{"compound": "AuIn5", "space_group": "C2/m", "method": "r2SCAN", "zz component of the Au electric-field-gradient tensor in its principal axis system [×10²¹ V/m²]": -6.51, "ηQ(Au)": 0.33, "magnitude of the Au quadrupole coupling constant [MHz]": 86.0, "highest nuclear quadrupole resonance frequency of gold [MHz]": 43.8}
{"compound": "HgBrF5", "space_group": "C2/c", "method": "r2SCAN+rVV10", "zz component of the Hg electric-field-gradient tensor in its principal axis system [×10²¹ V/m²]": -29.9, "ηQ(Hg)": 0.24, "magnitude of the Hg quadrupole coupling constant [MHz]": 280, "highest nuclear quadrupole resonance frequency of mercury [MHz]": 141}